Calculated properties

With r2SCAN+rVV10, we obtain for a slab model of the monoclinic ZrO2 (010) surface (P21/c, free-standing, 12 cation layers) (bare surfaces) (remark: not checked against measurements) an in-plane surface stress τ in the direction of the 5.13 Å cell vector (positive in tension) of 0.96 N/m, a transverse surface stress (90° to the 5.13 Å cell axis, tensile > 0) of 4.44 N/m and a magnitude of the surface stress fxy (x along the 5.13 Å cell edge) of 0.47 N/m.